First-principles data

| crystal | symmetry | theory | resistivity times mean free path along worst axis [×10⁻¹⁶ Ω m²] |
|---|---|---|---|
| triclinic SrP<sub>15</sub> | P-1, no. 2 | r²SCAN+rVV10 | 99.3 |